Computed values

Calculations on a free-standing (001) slab of monoclinic (P21/c) HfO₂ with 6 cation layers (dopants in the second cation layer: 1 Ca for Hf and 1 O vacancy in a bare 2×1 cell of 53 Å²) with LDA on r²SCAN+rVV10 geometries (remark: the same calculation in r2SCAN+rVV10 missed its lab check; includes a lasting rearrangement of the host; includes a move of the O vacancy to the surface) yield a segregation energy of Ca from the film's middle, negative if favorable of -0.949 eV per Ca.